Simulation summary

Q: What does r2SCAN give for Ag$_7$Co$_3$ (C2/m, no. 12)?
A: The volume is 15 A^3/atom.

Q: What does MACE-MPA-0 (machine-learned potential) give for ScPb2TaO6 (I4/m)?
A: The volume is 14 A^3/atom.